Formula  Space group  Case  Theory  Remark  Result
Nb₅Ta₃  P4/mmm, No. 123  -  PBEsol  -  bulk elastic modulus 191 GPa
Al₈Rh(001)  I4/mmm, No. 139  7.9 Å thick film  r2SCAN  -  γ_surf 1.21 J m⁻²
Pd3Ag4  Immm  (100) surface, 7.0 Å film  LDA  -  density of electronic states g(E) within roughly 0.2 eV on either side of the Fermi level 0.510 states/eV per atom
Al₃Cu₇Ru₂  P3m1, No. 156  Al_{Ru}× (next to 4 Al, 9 Cu and 1 Ru), 36-site supercell  optB88-vdW  -  density of electronic states g(E) within roughly 0.4 eV on either side of the Fermi level 0.429 states/eV per atom
magnesium iodide  R-3m, No. 166  freestanding sheet, 3-layer-thick film  r2SCAN+rVV10  -  VBM depth below vacuum 6.70 eV
LuFrSe₂(11-20)  R-3m, No. 166  8.2 Å thick film  PET-MAD-S 1.6+D3(BJ) (machine-learned potential)  -  γ_surf 0.55 J m⁻²
Nb₃Ti₄N₇  C2/m, No. 12  V_{Ti}× (site 2 of 2), 42-site supercell, all Δμ = 0 relative to the elemental phases  HSE06  doubtful: it includes the strain energy of another functional's geometry  ΔE_f 2.60 eV
ZrPd2In  P4/mmm  (110) surface, 9.6 Å film  PBEsol  -  γ_surf 1.16 J m⁻²
CrNaCs₂F₆  Fm-3m, No. 225  V_{Cr}×, 40-site supercell, all Δμ = 0 relative to the elemental phases  HSE06  doubtful: it includes the strain energy of another functional's geometry  ΔE_f 13.45 eV
AlGaS₃  R32, No. 155  Sb_{S} (site 1 of 2), substituted fraction x = 1/24  PBEsol  -  substitution energy 3.12 eV
MgScZr  -  (100) film, about 8 Å thick, with Li for the outermost Mg  LDA  -  workfunction 2.67 eV
Zr8Zn7Cu  I4/mmm  close pair  r2SCAN+SOC  doubtful  pair interaction energy (negative = attractive) 0.075 eV
Rb3KZn2Sn2  Pm  -  HSE06  -  computed band gap 0.73 eV
AlMo₂N  P6₃/mmc, No. 194  P_{N}, 25% P substitution  r2SCAN  -  unit-cell parameter a 2.860 Å; lattice parameter c 14.97 Å; average bond length at the dopant site (6 nearest neighbors) 2.489 Å; relative variation of the volume per atom 3.979 %
Co₆Fe₅Mn  C2/m, No. 12  Ni_{Co} (next to 6 Fe and 2 Mn), substituted fraction x = 1/12  r2SCAN  -  substitution energy 0.39 eV
Mn4Co3Ni  I4/mmm  (100) surface, 8.0 Å film  r2SCAN  -  workfunction 4.37 eV
perovskite UKO₃  -  -  PBEsol+U  -  cell volume per atom 16.0 Å^3/atom
Ti₃HfC₃N  R3m, No. 160  -  PBEsol  -  heat of formation -1.20 eV/atom
Sc₆TeSe  Amm2, No. 38  -  PBEsol  -  cell volume per atom 21.6 Å^3/atom
Mo₃WP₆As₂  Cm, No. 8  -  PBEsol  -  heat of formation -0.51 eV/atom
TaTi₃C₂  R-3m, No. 166  -  PBEsol  -  density of electronic states g(E) within roughly 0.4 eV on either side of the Fermi level 0.660 states/eV per atom
La₄AsN₃  Pm-3m, No. 221  -  r2SCAN  doubtful: the gap is so narrow that the bands may be inverted  effective mass of electrons 0.11 m₀
AlMnB(010)  C2/m, No. 12  5.8 Å thick film  r2SCAN+rVV10  -  magnetic moment 0.66 μB/atom
CuAuLa₂  -  thin film exposing the (110) face, thickness ≈ 8 Å, indices referred to the ordered cell, Ag substituted for the outermost Au  r2SCAN  -  computed band gap 0.00 eV
ZnNaKO₂(010)  C2/c, No. 15  9.6 Å thick film  PBEsol  -  computed smallest valence-to-conduction band gap at the same k-point 1.379 eV
Zn₂Si₃O₈  C2/m, No. 12  Ga_{Zn}, substituted fraction x = 1/6  PBEsol  -  cell spin magnetic moment 0.926 Bohr magnetons; largest on-site spin moment 0.133 Bohr magnetons
stibnite antimony sulfide  -  vanadium replacing Sb (3-fold site), substituted fraction x = 1/16  r2SCAN+rVV10  -  substitution energy -1.24 eV
HfCu4Al  F-43m  Ag substituting for Cu, 1 in 16  PBEsol  -  density of electronic states g(E) within roughly 0.4 eV on either side of the Fermi level 0.443 states/eV per atom
Pd₆Sr₂BSi  C2/m, No. 12  -  r2SCAN  -  density of electronic states g(E) within roughly 0.4 eV on either side of the Fermi level 0.380 states/eV per atom
Sn₃Si₃N₈  Cc, No. 9  -  r2SCAN  -  static dielectric constant 12.0
CoMg₇Ge₆O₂₁  P-1, No. 2  short dopant–dopant distance  r2SCAN  -  cell spin magnetic moment 2 Bohr magnetons; largest on-site spin moment 0.796 Bohr magnetons
Al₂Ga₂AsSb₃  Pmm2, No. 25  Si_{Ga} (next to 2 As and 2 Sb), substituted fraction x = 1/8  HSE06  -  computed widest band gap in the vicinity of the Fermi level 0.527 eV; computed highest occupied to lowest unoccupied eigenvalue gap 0.000 eV